DFT results

compound  system  method  remark  result
splitting of adsorbed O2 into 2 adsorbed oxygen atoms on the rhodium (211) surface bearing 1.7 acetylacetonate groups per square nanometer  1.78 nm² cell, acac: acetylacetonate  harmonic transition-state theory on RPBE//rev-vdW-DF2  -  log10 of the reverse rate coefficient in s⁻¹ per surface site at 300 °C, for unit coverages of the reacting species -8.9
reaction MoO(acac)2(OH)* + H* → MoO(acac)2* + H2O* on Mo(111)  acac: acetylacetonate  harmonic transition-state theory on RPBE//rev-vdW-DF2  the barrier may be far too high, as the path may not begin at the reactant's lowest pose; only an estimate, as no saddle converged  log10 of the reverse rate coefficient in s⁻¹ per surface site at 300 °C, for unit coverages of the reacting species -7.0
elementary step Ti(CH3)2* → Ti(CH3)* + CH3* over the Si termination of C49-TiSi2(021) indexed with a < c < b  -  harmonic transition-state theory on rev-vdW-DF2  this method missed its lab check on barriers  log10 of the reverse rate coefficient in s⁻¹ per surface site at 300 °C, for unit coverages of the reacting species 7.1
decomposition of SiH3Cl* to SiH2Cl* + H* over silicon-terminated tetragonal WSi2(112) with preadsorbed tungsten (18.5 atoms/nm²)  slab area 1.24 × 10⁻¹⁴ cm² per cell  harmonic transition-state theory on r2SCAN+rVV10//rev-vdW-DF2  the same calculation in rev-vdW-DF2 missed its lab check on clean surfaces' barriers; an adsorbed state may be short-lived; the surface itself rearranges; the layer rearranges into a higher form than its reference, and a lower one may exist; the layer is metastable; only an estimate, as no saddle converged; may be too fast, as any rise to the separated fragments isn't counted; a reactant or product has no intact minimum  log10 of the reverse rate coefficient in s⁻¹ per surface site at 300 °C, for unit coverages of the reacting species -0.4
dissociation of adsorbed cyclo[CH2CH2CH2CH2CH2] into adsorbed cyclo[CH2CH2CH2CH2CH] and adsorbed H on the Mo/Si-terminated tetragonal MoSi2(110) slab  -  harmonic transition-state theory on RPBE//rev-vdW-DF2  -  log10 of the reverse rate coefficient in s⁻¹ per surface site at 300 °C, for unit coverages of the reacting species 7.5; log10 of the probability of reaction per surface impingement from the gas at 300 °C -16.0
Al(CH3)3* → Al(CH3)2* + CH3* over CoAl(110) terminated by Al and Co, CH3 precoverage 6.6 nm⁻²  slab area 0.91 × 10⁻¹⁴ cm² per cell  harmonic transition-state theory on r2SCAN+rVV10//rev-vdW-DF2  the same calculation in rev-vdW-DF2 missed its lab check on clean surfaces' barriers; the layer rearranges into a higher form than its reference, and a lower one may exist; an adsorbed state may be short-lived; only an estimate, as no saddle converged; the slab's lower magnetic state isn't used; DFT didn't follow the whole path  log10 of the reverse rate coefficient in s⁻¹ per surface site at 300 °C, for unit coverages of the reacting species -1.5
the reaction AlH(CH3)2* → Al(CH3)2* + H* on Al/Ni-terminated NiAl(110) precovered with 2.4 dmap per nm²  1.64 nm² cell, dmap: 1-dimethylamino-2-propoxide  harmonic transition-state theory on optB88-vdW//rev-vdW-DF2  the same calculation in rev-vdW-DF2 missed its lab check on clean surfaces' barriers; the layer rearranges into a higher form than its reference, and a lower one may exist; the layer rearranges into a lower form than its reference; the layer has a lower arrangement that the search missed; only an estimate, as no saddle converged  log10 of the reverse rate coefficient in s⁻¹ per surface site at 300 °C, for unit coverages of the reacting species 12.4
elementary step SiH3CH3* → CH3* + SiH3* on Ru/Si-terminated RuSi(110) in the CsCl structure, precovered with 14.4 Si nm⁻²  slab area 0.97 × 10⁻¹⁴ cm² per cell  harmonic transition-state theory on RPBE//rev-vdW-DF2  the surface itself rearranges; the layer rearranges into a higher form than its reference, and a lower one may exist  log10 of the reverse rate coefficient in s⁻¹ per surface site at 300 °C, for unit coverages of the reacting species -11.5
reaction Ru(C6H6)* → Ru(cyclo[CCHCHCHCHCH])* + H* on Ru(10-15)  -  harmonic transition-state theory on optB88-vdW//rev-vdW-DF2  the same calculation in rev-vdW-DF2 missed its lab check on barriers; an adsorbate's ring lies on the surface, and has nearly left its metal; the barrier may be too low, as DFT didn't follow the whole path  log10 of the reverse rate coefficient in s⁻¹ per surface site at 300 °C, for unit coverages of the reacting species 5.3
SiH3CH3* ⟶ SiH2CH3* + H* on a 8.8 nm⁻² Cl-precovered, Si-terminated RhSi(011) surface (MnP type, b < a < c)  slab area 1.58 × 10⁻¹⁴ cm² per cell  harmonic transition-state theory on r2SCAN+rVV10//rev-vdW-DF2  the same calculation in rev-vdW-DF2 missed its lab check on clean surfaces' barriers; may be too fast, as any rise to the separated fragments isn't counted  log10 of the reverse rate coefficient in s⁻¹ per surface site at 300 °C, for unit coverages of the reacting species 4.7
the reaction Hf(CH3)2Cp2* → Hf(cyclo[CCHCHCHCH])(CH3)2(Cp)* + H* on Si-terminated HfSi(210) (axes b < c < a)  -  harmonic transition-state theory on r2SCAN+rVV10//rev-vdW-DF2  the same calculation in rev-vdW-DF2 missed its lab check on barriers; an adsorbate's ring lies on the surface, and has nearly left its metal  log10 of the reverse rate coefficient in s⁻¹ per surface site at 300 °C, for unit coverages of the reacting species 1.4
SiH2(CH3)2(ads) → SiH(CH3)2(ads) + H(ads) on the Pt(111) surface  -  harmonic transition-state theory on RPBE//rev-vdW-DF2  it probably has a faster way to split; no saddle was found on the path; a reactant or product has no intact minimum  log10 of the reverse rate coefficient in s⁻¹ per surface site at 300 °C, for unit coverages of the reacting species 3.2
AlH(CH3)2* → AlH(CH3)* + CH3* on Al-terminated RuAl(100) with 1.9 PF3 nm⁻² preadsorbed  slab area 1.07 × 10⁻¹⁴ cm² per cell  harmonic transition-state theory on rev-vdW-DF2  this method missed its lab check on clean surfaces' barriers  log10 of the reverse rate coefficient in s⁻¹ per surface site at 300 °C, for unit coverages of the reacting species 9.2; log10 of the reactive sticking coefficient at 300 °C, neglecting site blocking by the layer 0.0
the reaction CH3CHCHC* → CH2CHCHC* + H* on Al/Cu-terminated θ-CuAl2(101)  -  harmonic transition-state theory on optB88-vdW//rev-vdW-DF2  the same calculation in rev-vdW-DF2 missed its lab check on barriers; the surface itself rearranges  log10 of the reverse rate coefficient in s⁻¹ per surface site at 300 °C, for unit coverages of the reacting species 4.5
reaction HF* + O* → OH* + F* on Ir(100)  -  harmonic transition-state theory on RPBE//rev-vdW-DF2  a lower minimum than the products' lies just after the saddle; no saddle was found on the path  log10 of the reverse rate coefficient in s⁻¹ per surface site at 300 °C, for unit coverages of the reacting species 13.1
cleavage of Si2H6* into SiH3SiH2* and H* on the (100) face of Co/Si-terminated CoSi predosed with 3.2 Me-amd per square nanometre  1.56 nm² cell, Me-amd: N,N'-dimethylacetamidinate  harmonic transition-state theory on r2SCAN+rVV10//rev-vdW-DF2  the same calculation in rev-vdW-DF2 missed its lab check on clean surfaces' barriers; the layer rearranges into a lower form than its reference; the layer has a lower arrangement that the search missed; the slab's lower magnetic state isn't used  log10 of the reverse rate coefficient in s⁻¹ per surface site at 300 °C, for unit coverages of the reacting species 12.1
reaction Al(C2H5)(MeCp)* → Al(C2H5)* + (MeCp)* on Al-terminated D023-ZrAl3(110)  -  harmonic transition-state theory on optB88-vdW//rev-vdW-DF2  the same calculation in rev-vdW-DF2 missed its lab check on barriers; no saddle, as the path falls straight to the products  log10 of the reverse rate coefficient in s⁻¹ per surface site at 300 °C, for unit coverages of the reacting species 10.3
dissociation of Al(CH3CH(CH2)CH3)3* into Al(CH3CH(CH2)CH3)2* and CH3CH(CH2)CH3* on Al-terminated Ni2Al3(10-11)  -  harmonic transition-state theory on RPBE//rev-vdW-DF2  -  log10 of the reverse rate coefficient in s⁻¹ per surface site at 300 °C, for unit coverages of the reacting species 2.8; log10 of the probability of reaction per surface impingement from the gas at 300 °C -9.0
Si3H8* → SiH3SiH2* + SiH3* on Si-terminated Mo3Si(110) with 3.0 CO nm⁻² preadsorbed  slab area 1.35 × 10⁻¹⁴ cm² per cell  harmonic transition-state theory on rev-vdW-DF2  this method missed its lab check on clean surfaces' barriers; an adsorbate has partly split  log10 of the reverse rate coefficient in s⁻¹ per surface site at 300 °C, for unit coverages of the reacting species 0.3
cleavage of SiH2Cl2* into SiH2Cl* and Cl* on the (111) face of Ni/Si-terminated NiSi predosed with 1.9 Me-amd per square nanometre  1.54 nm² cell, Me-amd: N,N'-dimethylacetamidinate  harmonic transition-state theory on optB88-vdW//rev-vdW-DF2  the same calculation in rev-vdW-DF2 missed its lab check on clean surfaces' barriers; the layer rearranges into a higher form than its reference, and a lower one may exist; the search may have missed a lower arrangement of the layer; getting through the layer probably has a higher barrier; an earlier saddle may be higher  log10 of the reverse rate coefficient in s⁻¹ per surface site at 300 °C, for unit coverages of the reacting species 3.4
elementary step SiFI3* + * → SiI3* + F* on Mo5Si3(110) with Si termination  -  harmonic transition-state theory on RPBE//rev-vdW-DF2  the path may rise further; only an estimate, as no saddle converged; further bonds break past the saddle  log10 of the reverse rate coefficient in s⁻¹ per surface site at 300 °C, for unit coverages of the reacting species 7.0; log10 of the probability of reaction per surface impingement from the gas at 300 °C -9.5
dissociation of adsorbed Si2H6 into SiH3SiH2* and H* on Si-terminated NbSi2(10-12) bearing 7.8 CH3 per nm²  slab area 1.53 × 10⁻¹⁴ cm² per cell  harmonic transition-state theory on optB88-vdW//rev-vdW-DF2  the same calculation in rev-vdW-DF2 missed its lab check on clean surfaces' barriers; the surface itself rearranges; the layer rearranges into a higher form than its reference, and a lower one may exist; may include a further rebuilding of the surface; only an estimate, as no saddle converged  log10 of the reverse rate coefficient in s⁻¹ per surface site at 300 °C, for unit coverages of the reacting species 5.7
CCCHCHCC(ads) → CHCHCC(ads) + C2(ads) on mixed-terminated (Si/Ti) Ti5Si3(0001)  -  harmonic transition-state theory on rev-vdW-DF2  this method missed its lab check on barriers; the program warned about an electronic state; an adsorbed atom has sunk below the surface  log10 of the reverse rate coefficient in s⁻¹ per surface site at 300 °C, for unit coverages of the reacting species -14.3
reaction Hf(CH3O)(MeCp)2N* + H* → Hf(MeCp)2N* + CH3OH* on Hf/N-terminated HfN(100)  -  harmonic transition-state theory on rev-vdW-DF2  this method missed its lab check on barriers; an adsorbate's ring lies on the surface, and has nearly left its metal; a much lower path may exist  log10 of the reverse rate coefficient in s⁻¹ per surface site at 300 °C, for unit coverages of the reacting species 1.6
the reaction O3* → O2* + O* on Ni(111)  -  harmonic transition-state theory on r2SCAN+rVV10//rev-vdW-DF2  the same calculation in rev-vdW-DF2 missed its lab check on barriers; it probably has a faster way to split; no saddle, as the path falls straight to the products; further bonds break past the saddle  log10 of the reverse rate coefficient in s⁻¹ per surface site at 300 °C, for unit coverages of the reacting species -9.8
the reaction Si2H6* + F* → SiH3SiH2* + HF* on Si-terminated TaSi2(10-12) precovered with 15.7 F per nm²  1.53 nm² cell  harmonic transition-state theory on r2SCAN+rVV10//rev-vdW-DF2  the same calculation in rev-vdW-DF2 missed its lab check on clean surfaces' barriers; the surface itself rearranges; the layer rearranges into a lower form than its reference; an adsorbed state may be short-lived; the layer has a lower arrangement that the search missed; the search may have missed a lower arrangement of the layer; may include a further rebuilding of the surface  log10 of the reverse rate coefficient in s⁻¹ per surface site at 300 °C, for unit coverages of the reacting species 1.5
elementary step SiH3CH3* → SiH2CH3* + H* on the F-precovered (7.6 per nm²) Si-terminated PtSi(011) surface, axes b < a < c  slab area 1.58 × 10⁻¹⁴ cm² per cell  harmonic transition-state theory on r2SCAN+rVV10//rev-vdW-DF2  the same calculation in rev-vdW-DF2 missed its lab check on clean surfaces' barriers; the surface itself rearranges; the layer rearranges into a lower form than its reference; an adsorbed state may be short-lived; the layer has a lower arrangement that the search missed; the saddle has no imaginary mode on a rigid slab; counts from the reactant's rearranged layer; the top may be too high, as its layer is in a higher form than the reactant's; may include a further rebuilding of the surface  log10 of the reverse rate coefficient in s⁻¹ per surface site at 300 °C, for unit coverages of the reacting species 5.8
reaction TaCp2(NH)* → TaCp2N* + H* on N-terminated ε-TaN(10-11)  -  harmonic transition-state theory on r2SCAN+rVV10//rev-vdW-DF2  the same calculation in rev-vdW-DF2 missed its lab check on barriers; an adsorbate's ring lies on the surface, and has nearly left its metal  log10 of the reverse rate coefficient in s⁻¹ per surface site at 300 °C, for unit coverages of the reacting species -6.1
reaction NH3* + F* → NH2* + HF* on Al/Cu-terminated η2-CuAl(001) (axes b < c < a)  -  harmonic transition-state theory on rev-vdW-DF2  this method missed its lab check on barriers  log10 of the reverse rate coefficient in s⁻¹ per surface site at 300 °C, for unit coverages of the reacting species 9.2